Simulation summary

compound  space group  functional  remark  B/G  vl [km s⁻¹]  shear-wave speed cs [km s⁻¹]  mean sound speed [km s⁻¹]  θ_Debye [K]  minimal lattice thermal conductivity (k_min) [W m⁻¹ K⁻¹]  measured
orthorhombic Y2ScRhAl3Si2  Amm2  r2SCAN  metallic, and in good metals electrons carry most of the heat  1.35  6.82  4.17  4.60  518  1.2  -
Sc4MnPt5  P4/mmm  r2SCAN  metallic, and in good metals electrons carry most of the heat  3.43  4.28  1.96  2.21  255  0.69  -
Gd  Fm-3m  r2SCAN  metallic, and in good metals electrons carry most of the heat  1.84  2.80  1.57  1.75  159  0.31  Gd (P63/mmc): longitudinal speed of sound 2950 m/s, transverse speed of sound 1.7 km/s; Gd (α, P63/mmc): Debye temperature 152 K (calorimetric)
tetragonal Sc2PtAu  P4/mmm  r2SCAN  metallic, and in good metals electrons carry most of the heat  3.10  4.18  1.98  2.23  251  0.65  -